| Formula | System | Method | Remark | Proportion of the conduction-band-edge state localised in layer 5 from the bottom [%] | Proportion of the conduction-band-edge state localised in layer 6 from the bottom [%] |
|---|---|---|---|---|---|
| 6-layer stack of BN in Ab Ca Ab Ca Ab Bc stacking | stacking written from the bottom layer up, anion sites capitalized | rev-vdW-DF2 with spin-orbit coupling | not checked against measurements | 37 | 36 |